Calculated properties

According to HSE06, La2 Pb3 S12 Sn3 [Pmc2_1] has a calculated band gap of 1.35 eV.